clean TiN(100), (dimethylamino)dimethyl(3,3,3-trifluoropropyl)silane adsorbed, supercell area 1.16 nm², p_gas = 10 Pa / transition-state theory on r²SCAN+rVV10 (remark: not checked against measurements) / log10 θeq of the intact molecule at 250 °C, neglecting reactions -3.4